Calculated properties

formula	symmetry	functional	remark	formation energy per atom [eV atom⁻¹]	measured
RuNi7	Fm-3m	DFT-PBEsol	-	0.08	-
Ca2Fe2OS2F2	I4/mmm	hybrid DFT (HSE06)	-	-2.37	-
orthorhombic Na2PdF3Br	Amm2	hybrid DFT (HSE06)	doubtful: it includes the strain energy of another functional's geometry	-1.93	-
CdSiO3	R-3	hybrid DFT (HSE06)	-	-2.07	CdSiO3 (phase not stated): formation enthalpy = -1189 kJ/mol (298 K)
hexagonal FrScTe2	P63/mmc	DFT (r2SCAN)	-	-1.44	-
Mg2Cd4ZnS7	R3m	PET-MAD-S 1.6+D3(BJ) (machine-learned potential)	-	-1.12	-
ZrZn2Ga	P4/mmm	BEEF-vdW	doubtful: it includes the strain energy of another functional's geometry	-0.41	-
Y4NS3	Cmmm	rSCAN	-	-2.19	-
monoclinic MgZn3STe3	Pm	AM05	doubtful: it includes the strain energy of another functional's geometry	-0.54	-
monoclinic ZnSi	P21/m	PET-OMat-S (machine-learned potential)	-	0.20	-
tetragonal HfPdCuSi2	I-4m2	vdW-DF-cx	-	-0.60	-
CaRhNiPb2	I-4m2	DFT-PBEsol	-	-0.12	-
ScTiCu	P4/nmm	BEEF-vdW	-	-0.10	-
tetragonal Cs2Sr2PBi	P4mm	WC	doubtful: it includes the strain energy of another functional's geometry	-0.74	-
tetragonal BaRhCoP2	I-4m2	MS-PBEl	-	-0.84	-
monoclinic AlIn2B2As5	Cm	hybrid DFT (HSE06)	-	-0.10	-